As measured, Ni3Sb (δ, Pmmn) has a formation enthalpy of -75.3 kJ/mol. With r²SCAN, we obtain for Ni3Sb (#139) a formation energy of -0.08 eV per atom.

With LDA, we obtain for O3-NaCoO2 (#166) (remark: doubtful: it includes the strain energy of another functional's geometry) a formation energy of -1.59 eV per atom.

With vdW-DF-C09, we obtain for MoPt2S6 (#12) (remark: doubtful: it includes the strain energy of another functional's geometry) a formation energy of -0.57 eV per atom.

With PET-MAD-S 1.6 (machine-learned potential), we obtain for LaCdPS (#166) a formation energy of -1.41 eV per atom.

With r2SCAN+rVV10, we obtain for Pb5ZnSTe5 (#156) a formation energy of -0.31 eV per atom.

With vdW-DF-C09, we obtain for BaP3 (#14) a formation energy of -0.76 eV per atom.

With MACE-MPA-0 (machine-learned potential), we obtain for SmAgO2 (#166) a formation energy of -2.33 eV per atom.

With SevenNet-0 (machine-learned potential), we obtain for Ti2Zr2O (#123) a formation energy of -1.13 eV per atom.

Calculations on LaPtGaSi (Cmcm) with LDA yield a formation energy of -1.02 eV per atom.

Calculations on Pb5Bi2OSe (#123) with MACE-MPA-0 (machine-learned potential) yield a formation energy of -0.28 eV per atom.

With GAM, we obtain for Hf2Mn3Co (#166) (remark: doubtful: it includes the strain energy of another functional's geometry) a formation energy of 0.02 eV per atom.

With r2SCAN+rVV10, we obtain for K2CuCoH6 (#164) (remark: doubtful: it includes the strain energy of another functional's geometry) a formation energy of -0.25 eV per atom.

With r²SCAN, we obtain for In5Al2Sb7 (I-4m2) a formation energy of -0.24 eV per atom.

With GGA-PBEsol, we obtain for K4NiPdSe4 (C2/m) a formation energy of -0.85 eV per atom.

With MACE-MPA-0 (machine-learned potential), we obtain for ScAuLiAl (#216) a formation energy of -0.60 eV per atom.

With r²SCAN, we obtain for MoCo5 (#65) (remark: doubtful: it includes the strain energy of another functional's geometry) a formation energy of 0.16 eV per atom.